Ag1 Li1 in R-3m
functional: DFT (PBE)
bulk modulus B_0: 42 GPa

ordered ZnS0.25Se0.25Te0.5 in Cm, neutral tellurium-on-sulfur antisite defect, vs. pure elements, 32 atoms/cell
functional: r2SCAN meta-GGA
E_form: 0.80 eV

ordered Na0.5Li2.5P(11-20) in P3m1, 4.3-Å-thick slab
functional: DFT (PBEsol)
E_surf: 0.54 J m⁻²

Au5Ag in C2/m, (110) surface, 5.4 Å film
functional: DFT (PBE)
remark: doubtful: it includes the strain energy of another functional's geometry
E_surf: 0.98 J m⁻²

ordered In0.5Ga0.5Bi(001) in P4_2/nmc, 14.8-Å-thick slab
functional: rSCAN
remark: doubtful: it includes the strain energy of another functional's geometry
E_surf: 0.12 J m⁻²

ordered Sc0.5Ga0.5N(001) in Fd-3m, 10.9-Å-thick slab
functional: DFT (PBE)
electron affinity (EA): 2.93 eV

wurtzite CdSe in P63mc, (10-10) surface, 15.2 Å film
functional: r2SCAN meta-GGA
electron affinity (EA): 4.61 eV
observed: CdSe (P63mc): electron affinity = 4.95 eV (approximate value)

CrMn3O8 in R-3m
functional: PBE+D3(BJ)
magnetization M: 0.92 μB/atom